Computed values

formula & system & functional & remark & ¹¹⁵In quadrupolar coupling constant C_Q [MHz] \\
\hline
InGaZnO4 with an amorphous structure & In atom (bonded to 6 O; 3.71 Å from the defect) at interstitial H (charge +1; as a hydroxyl; nearest metals Ga at 2.6 Å, In at 2.6 Å, Zn at 2.6 Å, Zn at 2.9 Å and Ga at 3.2 Å) & LAK on r²SCAN geometries & such values missed their lab check, which had only other elements; a learned potential made the glass; includes a lasting rearrangement of the glass & 218 \\